a normal Si-O bond in the near-interface region of the Si4O5N2/Si(001) stack (1.4 Å into the amorphous Si4O5N2 from interface 1, total charge 0, reaction: among the atoms of Si-O + H2O, a step that breaks O-H and forms Si-O and O-H) was studied in RPBE (remark: one path at one site in one model; not checked against measurements), where its total-energy change from initial to final state equals 1.34 eV.

an O vacancy near the interface of amorphous Y2O3 on amorphous SiO2 (1.3 Å into the amorphous Y2O3 from interface 1, total charge 0, reaction: among the atoms of the O vacancy + H2, a step that breaks Y-O, Y-H, Y-O and Y-H and forms Y-H, Y-O, Y-H and Y-H) was studied in hybrid DFT (HSE06) (remark: one path at one site in one model; an end point may not be fully relaxed; the path dips below its end; not checked against measurements), where its total-energy change from initial to final state equals 0.12 eV.